Formula & Symmetry & Method & Remark & Magnetic moment [μB per atom] \\
\hline
Li$_{2}$La$_{2}$Pr$_{4}$Ga & I4/mmm & r2SCAN meta-GGA & 4f moments left out; the magnetic order is undecided & 0.06 \\
Bi$_{2}$PoO$_{2}$ & I4/mmm & r2SCAN meta-GGA & - & 0.00 \\
wurtzite ZnSe & - & HSE06 hybrid DFT & - & 0.00 \\
Rh$_{2}$MnGa & Fm$\bar{3}$m & r2SCAN meta-GGA & - & 0.00 \\